Calculated properties

InGa4AlP6 (space group R3, no. 146) (+2% (0001) biaxial strain, out-of-plane dimension fixed) was studied in DFT-PBEsol (remark: without LO-TO splitting), where its highest phonon wavenumber at q = 0 (without LO–TO splitting) equals 410 cm-1.
Within DFT-PBEsol, Al2Ga2P2AsSb (space group Cm, no. 8) (under biaxial strain of -1.5% in the (100) plane) is found to have a longest As bond length in the first coordination shell of 2.473 Å and an out-of-plane strain normal to (100) of 0.782 %.
Within DFT-PBE, hcp Ag (space group P63/mmc) is found to have a D(E) averaged from about 0.2 eV below to about 0.2 eV above E_F of 0.295 states/eV per atom.
copper(I) telluride (space group Cmcm, no. 63) was studied in DFT (r2SCAN), where its density equals 6.812 g/cc, its nearest-neighbor distance averaged over all atoms equals 2.492 Å, its lattice parameter a equals 4.183 Å, its unit-cell parameter b equals 8.071 Å, its length of lattice vector c equals 7.356 Å and its mean bond length between the Te site and its 5 nearest neighbours equals 2.522 Å. Experiment gives Cu2Te (phase not stated) a density of 7.27 g/cm³.
WMoO6 (space group P4cc, no. 103) (under biaxial strain of -1% in the (001) plane) was studied in DFT-PBE, where its directionally averaged hole effective mass (harmonic mean) equals 1.104 mₑ, its total energy per atom referenced to zero strain equals 1.311 meV atom⁻¹ and its mean in-plane stress σ_∥ (positive = tensile) equals -1.572 GPa.
Within DFT-PBEsol, Al3AgSn (space group Cm, no. 8) (10 GPa) is found to have a cell volume per atom of 16.7 Å^3/atom.
YAlSe3 (space group Imma, no. 74) was studied in PET-OMat-S+D3(BJ) (machine-learned potential), where its cell volume per atom equals 22.9 Å^3/atom.
Within SevenNet-l3i5 (machine-learned potential), Fe2CoPd (space group P4/mmm, no. 123) (remark: doubtful: it relaxed to a cell whose proportions differ from the given one's by over 8%) is found to have a cell volume per atom of 12.7 Å^3/atom.
SrGaGeH (space group P3m1, no. 156) (under biaxial strain of -2% in the (10-10) plane) was studied in HSE06@PBE, where its calculated VBM–CBM gap equals 0.95 eV.
Within PET-OMat-S+D3(BJ) (machine-learned potential), BaNb2P2O11 (space group R-3m, no. 166) (remark: without LO-TO splitting) is found to have a highest phonon wavenumber at q = 0 (without LO–TO splitting) of 1136 cm-1.
Within RPBE, ScGaN2 (space group P3m1) (remark: doubtful) is found to have a directionally averaged hole effective mass (harmonic mean) of 0.742 mₑ.
A sheet of SnTeSe was studied in DFT-PBEsol, where its calculated VBM–CBM gap equals 0.00 eV.
Pt2Ni2GeSi3 (space group P4mm) was studied in DFT-PBE, where its lowest zone-center optical phonon frequency (negative if imaginary) equals 76.45 cm-1.
KLaSn2O6 (space group P4/mmm, no. 123) was studied in DFT-PBE, where its cell volume per atom equals 13.9 Å^3/atom.
L12 ScGa3 (space group Pm-3m, no. 221) (lattice fixed to that of ScAl3) was studied in vdW-DF-C09, where its D(E) averaged from about 0.2 eV below to about 0.2 eV above E_F equals 0.455 states/eV per atom and its average v_F equals 6.037 10⁵ m/s.
Within DFT-PBEsol, cubic perovskite yttrium orthoaluminate is found to have a ΔE_f of -3.31 eV atom⁻¹. Experiment gives YAlO3 (perovskite, Pnma) a formation enthalpy of -1813.4 kJ/mol (298 K).